Calculated properties

| crystal | symmetry | system | functional | remark | result | measured |
|---|---|---|---|---|---|---|
| trinickel silicide | P63/mmc | - | hybrid DFT (HSE06) | - | density of states within about 0.2 eV of the Fermi energy 0.290 states/eV per atom | - |
| rhombohedral LaAlO3 | R-3c | +0.8% uniaxial strain along [0001] | DFT-PBEsol | - | theoretical smallest valence-to-conduction band gap at the same k-point 3.992 eV | unstrained LaAlO3 (perovskite, R-3c): band gap 5.6 eV |
| ZrTiHf2O8 (zirconium titanium hafnium oxide) | Immm | on the lattice of ZrTiGe2O8 | LDA+U | - | theoretical VBM–CBM gap 3.07 eV | - |
| V-Fe compound VFe3 | Pm-3m | +1% uniaxial strain along [111], other dimensions held | r2SCAN+SOC | doubtful | density of states within about 0.2 eV of the Fermi energy 0.890 states/eV per atom; maximum site-projected spin moment 2.393 μB; maximum magnitude of the site-projected orbital moment 0.066 μB | - |